Formula, Space group, Case, Method, Remark, Result
YLaO3, P-3m1, +1.6% biaxial strain in the (0001) plane, HSE06@PBE, -, computed minimum direct band gap 5.600 eV
ordered Cd0.5Hg0.5S0.5Te0.5, R3m, at 1 GPa, MACE-MPA-0 (machine-learned potential), without LO-TO splitting, highest-frequency Γ mode without LO–TO splitting 229 1/cm
ordered Hf0.25Ti0.75O2, Immm, +0.75% uniaxial strain along [010], GGA-PBE, doubtful, electron effective mass m* 1.06 m₀
Pd6Eu6P17, I-43m, -, PBE+U, -, "computed Eg sampled on the k-grid (possibly larger than the full-zone gap, set to 0 when less than 0.1 eV) 0.00 eV"
Ge3N4, P31c, -, HSE06@PBE, -, computed energy gap 3.39 eV
ordered W0.5Mo0.5Se2, -, "two-dimensional (2D) nanosheet, +3% biaxial strain in its plane", rSCAN, -, electron effective mass m* 0.36 m₀
MgSiN2, P-6m2, -, SevenNet-0 (machine-learned potential), doubtful: it includes the strain energy of another functional's geometry, formation energy per atom 0.16 eV atom⁻¹
MoWNbSi6, Fmm2, +2.4% biaxial strain in the (001) plane, GGA-PBEsol, -, atomic volume 14.2 Å³ per atom
BiIn4Ag3, Pm, -, GGA-PBE, -, formation energy per atom 0.03 eV atom⁻¹
Al3P2Sb, P3m1, on the lattice of Ga3P2Sb, GGA-PBE, -, G_VRH 38.82 GPa; polycrystalline Young's modulus (Hill) 97.63 GPa; elastic stiffness c11 124.3 GPa; elastic stiffness c12 39.73 GPa; elastic stiffness c13 34.17 GPa
Sn2LaCsO6, I-42m, -, GGA-PBE, -, electron effective mass m* 0.26 m₀
CuCd2O3, Immm, +1% biaxial strain in the (100) plane, GGA-PBEsol, -, largest Cu–ligand distance in the first coordination shell 1.948 angstrom; (100) out-of-plane strain -0.836 %
ordered Sc0.75In0.25N, Pm-3m, -, GGA-PBE, without LO-TO splitting, highest-frequency Γ mode without LO–TO splitting 518 1/cm
ordered KCaAs0.5Sb0.5, P4mm, -, PBE0@PBE, -, computed energy gap 2.60 eV
ordered Mg0.125Zn0.875O, Pm, -0.8% uniaxial strain along [010], LDA, -, electron effective mass m* 0.17 m₀
NbVC2, P4/mmm, -, PET-OMat-S (machine-learned potential), -, atomic volume 10.4 Å³ per atom